First-principles data

We ran r2SCAN on Rb3La2AuS4 in R-3m, #166 and found that its theoretical density is 4.41 g/cc and its E_coh is 4.31 eV atom⁻¹.